Simulation summary

Calculations on K3Mg3H2F7 in P4/mmm with HSE06 yield an average volume per atom of 13 Å³ per atom. Calculations on Cs6Cu12ScTi2Mo2ReTe8Se12S4 in Pm with r2SCAN yield an average volume per atom of 29 Å³ per atom.